Simulation summary

## substitutional S on the Si sublattice at the B20 CoSi(001)/bcc Ta(110) coincidence interface, most stable site, one solute atom per 1.15 nm², matched at 6:15 surface cells, rotated by 1°, Ta strained by 2.7% and -3.2%
DFT-r2SCAN results
remark: an idealized interface, with no sites tried inside the Ta; r2SCAN probably overstates its magnetism; the host has moments that may be an artifact; the interface was relaxed in a higher electronic state
nearest Co neighbor distance of the S solute: 2.08 Å
nearest Ta neighbor distance of the S solute: 2.31 Å
q_Bader of the S solute: -1.09 e
Voronoi cell volume of the S solute: 12.6 Å^3